Calculated properties

compound; symmetry; system; functional; calculated direct band gap [eV]
CsSrBr3 (11-20); R3c; 4.2 Å film; PBEsol+D3(BJ); 4.369
Sr2Sn; -; (001)-cut slab, about 10 Å thick, with Ba for the outermost Sr; HSE; 0.481